a-InGaZnO₄ (cooling rate 3 K/ps), O atom (bonded to 1 In and 3 Zn at 2.03 to 2.33 Å), quenched structure 5, no defects by HSE06 on r2SCAN geometries (remark: such values missed their lab check; a learned potential made the glass) -> ¹⁷O quadrupolar coupling constant C_Q -2.41 MHz